{"formula": "orthorhombic MnFe14Co", "sg": "#65", "xc": "DFT-r2SCAN", "cell volume per atom [Å3/atom]": 11.9}
{"formula": "Ba2CdTe3", "sg": "Pnma", "xc": "DD-RSH-CAM with spin-orbit coupling", "theoretical bandgap [eV]": 2.21}
{"formula": "triclinic BaAl2GeS6", "sg": "#1", "xc": "DFT-r2SCAN", "theoretical density [g/cm³]": 3.22, "energy relative to the most stable decomposition products [meV per atom]": 6, "cohesive energy [eV atom⁻¹]": 4.41}
{"formula": "CsCuO", "sg": "Cmcm", "case": "(110) surface", "xc": "DFT-r2SCAN", "specific surface energy [J/m2]": 0.18}
{"formula": "orthorhombic CaYO(BO3)", "sg": "#62", "xc": "DFT-r2SCAN", "electronic part of the relative permittivity at the r²SCAN level": 3.14}
{"formula": "monoclinic In24WSi23O72", "sg": "#5", "xc": "DFT-HSE06", "theoretical bandgap [eV]": 1.29}
{"formula": "CaCu5-type GdCu5", "xc": "DFT-r2SCAN", "ΔE_f [eV atom⁻¹]": -0.17}
{"formula": "Cu23Ag24P", "sg": "P4mm", "case": "no spin", "xc": "DFT-r2SCAN", "theoretical density [g/cm³]": 9.78, "cohesive energy [eV atom⁻¹]": 3.33, "Fermi-level density of states [per eV per atom]": 0.246}
{"formula": "Co5Al6", "sg": "Immm", "xc": "DFT-r2SCAN", "cell volume per atom [Å3/atom]": 12.2}
{"formula": "monoclinic Li3ReN3", "sg": "#14", "xc": "DFT-r2SCAN", "cell volume per atom [Å3/atom]": 11.6}
{"formula": "HfB12", "sg": "Fm-3m", "case": "(110) surface", "xc": "DFT-r2SCAN", "remark": "perhaps lowered by a distortion", "specific surface energy [J/m2]": 2.54}
{"formula": "orthorhombic K3TaSe4", "sg": "#62", "xc": "r2SCAN+rVV10", "theoretical density [g/cm³]": 4.00, "energy relative to the most stable decomposition products [meV per atom]": -157, "cohesive energy [eV atom⁻¹]": 4.06}
{"formula": "orthorhombic ordered Hg0.25Zn0.75O", "sg": "#31", "xc": "DFT-HSE06", "ΔE_f [eV atom⁻¹]": -1.17}
{"formula": "cubic Ga26AlN27", "sg": "#225", "xc": "r2SCANh", "theoretical bandgap [eV]": 2.04}
{"formula": "orthorhombic V3W2O12", "sg": "#60", "case": "(011) facet", "xc": "DFT-r2SCAN", "adsorption energy of the undissociated H2 molecule with the r²SCAN meta-GGA [eV]": -0.10}
{"formula": "Bi10Mo3O24", "sg": "C2", "case": "(100) surface", "xc": "DFT-r2SCAN", "ΔE_ads(H2O) at a metal/metalloid cation site [eV]": -0.56, "ΔE_ads(NH3) at a metal/metalloid cation site [eV]": -0.61, "relative energy of adsorption ΔE_ad(H2O) − ΔE_ad(NH3) at a surface metal or metalloid ion [eV]": 0.05}
{"formula": "trigonal AlSiCN", "sg": "#156", "xc": "HSE06+D3", "theoretical direct gap E_g^dir [eV]": 5.62, "theoretical density [g/cm³]": 3.33, "energy relative to the most stable decomposition products [meV per atom]": 36}
{"formula": "orthorhombic IrCuB", "sg": "#43", "xc": "DFT-r2SCAN", "ΔE_f [eV atom⁻¹]": -0.21}
{"formula": "triclinic La7ScInAl7O24", "sg": "#1", "xc": "r2SCANh", "theoretical density [g/cm³]": 6.37, "energy relative to the most stable decomposition products [meV per atom]": 76}
{"formula": "tetragonal Zr4PdCd", "sg": "#123", "case": "(110) facet", "xc": "DFT-r2SCAN", "workfunction [eV]": 3.81}
{"formula": "ScHfSb", "sg": "I4/mmm", "xc": "DFT-r2SCAN", "bulk modulus B [GPa]": 94}
{"formula": "Fe2Co2Al7", "sg": "C2/m", "xc": "DFT-r2SCAN", "bulk modulus B [GPa]": 137}
{"formula": "hexagonal samarium(III) phosphate", "xc": "r2SCAN+rVV10", "remark": "4f moments left out", "magnetization M [μB per atom]": 0.00}
{"formula": "orthorhombic CoAl4", "sg": "#74", "xc": "DFT-r2SCAN", "cell volume per atom [Å3/atom]": 15.2}